Computed values

TiSnS3 (Pnma), electrons by HSE06 with spin–orbit coupling => Seebeck coefficient S at T = 900 K and doping concentration 1e+18 cm⁻³ -75 μV/K, Seebeck coefficient S at T = 900 K and doping concentration 1e+19 cm⁻³ -500 μV/K, Seebeck coefficient S at T = 900 K and doping concentration 1e+20 cm⁻³ -348 μV/K, Seebeck coefficient S at T = 900 K and doping concentration 1e+21 cm⁻³ -164 μV/K
SnAuY (P63mc), electron carriers by r2SCAN with spin–orbit coupling (remark: The undoped crystal's own electrons and holes change the coefficient by 10 μV/K or more up to 10²¹ per cm³ at 300 K, up to 10²¹ at 600 K and up to 10²¹ at 900 K, and the second set's often at heavier doping and lower temperature too. Those values hang on the overlap, and on giving electrons and holes the same relaxation time. r2SCAN can close a real gap. HSE06 gives these bands no gap) => Seebeck coefficient S at T = 900 K and doping concentration 1e+18 cm⁻³ -19 μV/K, Seebeck coefficient S at T = 900 K and doping concentration 1e+19 cm⁻³ -19 μV/K, Seebeck coefficient S at T = 900 K and doping concentration 1e+20 cm⁻³ -26 μV/K, Seebeck coefficient S at T = 900 K and doping concentration 1e+21 cm⁻³ -59 μV/K
MoGaCa2O6 (P21/c) by r2SCAN+U => 1D u_rms(Ca) at 0 K 0.048 Å, 1D u_rms(Ga) at 0 K 0.036 Å, 1D u_rms(Mo) at 0 K 0.030 Å, 1D u_rms(O) at 0 K 0.056 Å
Sn3PtS8 (R-3m), at 300 K by r2SCAN+rVV10 => phonon frequency below which 50% of the heat is carried 54 1/cm, phonon frequency below which 90% of the heat is carried 116 1/cm
zinc-blende GaP (F-43m), at 600 K by DFT-r2SCAN => third-order force as a percentage of the second-order force for classical thermal displacements 22, percentage of the inverse lifetime of heat-carrying phonons due to four-phonon collisions 27, percentage of lattice thermal conductivity from wave-like tunnelling 1
CrBaP2O7 (P-1), at 600 K by r2SCAN+U => 50% quantile of the κL-weighted phonon frequency distribution for a 100 nm grain size 63 1/cm, 90% quantile of the κL-weighted phonon frequency distribution for a 100 nm grain size 584 1/cm
Sn2Yb2O7 pyrochlore by DFT-r2SCAN => computed minimum direct band gap 0.76 eV, computed Eg (with SOC) 0.59 eV
Ni2BaGe (Pmmn) by DFT-r2SCAN => rate of change of the top mode's frequency with pressure 6.0 cm-1/GPa, mode Grüneisen parameter γ of the highest optical phonon 1.34, smallest Gruneisen parameter of phonon modes at 50 cm-1 and above 0.5, bulk modulus of elasticity 64 GPa